V2WCr (F-43m) / r2SCAN meta-GGA / λ_dip (reflectance): 430 nm / reflectivity at the bottom of the spectral dip: 54 %
La₂Pd₄GaAl₃ (P4̄m2, no. 115) / r2SCAN meta-GGA / EFG V_zz (La): 3.84 ×10²¹ V/m² / La-site field-gradient asymmetry parameter: 0.26 / magnitude of the La quadrupole coupling constant: 19.1 MHz / La NQR frequency ν_NQR (highest line): 4.07 MHz / EFG V_zz (Ga): -0.70 ×10²¹ V/m² / Ga-site field-gradient asymmetry parameter: 0.00
Bi₂MgSnO₆ (P2₁/c, no. 14) / r²SCAN shifted to the HSE06 gap / direct absorption onset at α = 1 μm⁻¹: 4.19 eV / theoretical absorption threshold measured from the band-gap energy: 0.16 eV / direct absorption onset at α = 10 μm⁻¹: 4.41 eV / direct optical absorption coefficient α at λ = 589 nm: 0.00 per μm / ideal solar cell efficiency for a 0.5 μm thick absorber with direct absorption only: 0.0 %
Ba3Pt2Bi3 (Cmcm) / r²SCAN+rVV10 / interband contribution to ε_2 at 0.5 eV: 28 / interband contribution to ε_2 at 0.75 eV: 17 / interband contribution to ε_2 at 1 eV: 14 / interband contribution to ε_2 at 1.25 eV: 12 / interband contribution to ε_2 at 1.5 eV: 12 / interband contribution to ε_2 at 2 eV: 9.6
Sc₄AuSnN₂ (P6̄m2, no. 187) / r2SCAN meta-GGA / real part of the dielectric constant at a wavelength of 633 nm: -4.5 / ε″(633 nm): 12
KFeAlH₆ (P312, no. 149) / r2SCAN meta-GGA / electron eff. mass (ab plane): 1.4 m_e / electron m* (∥ c): 1.8 m_e
V₂Os₂Al (I4/mmm, no. 139) / r2SCAN meta-GGA / interband contribution to ε_2 at 3 eV: 38 / interband contribution to ε_2 at 5 eV: 13
Nb₂NiZn₃ (P6₃/mmc, no. 194) / r2SCAN meta-GGA / real part of the dielectric constant at a wavelength of 633 nm: -1.4 / ε″(633 nm): 22
CeCo(PO₄)₂ (C2/m, no. 12) / r²SCAN+U / mean atomic volume: 12.4 Å³ per atom
KEu(CO3)2 (C2/c) / r2SCAN meta-GGA / width of the fully spin-polarized energy window below the VBM: 0.30 eV / fully spin-polarised energy range at the bottom of the conduction band: 4.04 eV
CaCu₁₀In (Pmmm, no. 47) / r2SCAN meta-GGA / theoretical electronic band gap: 0.00 eV
Ti₃Ni₁₂Al (P4/mmm, no. 123) / r2SCAN meta-GGA / resistivity–mean free path product along the worst axis: 40.6 ×10⁻¹⁶ Ω m² / current spin polarization: 4 %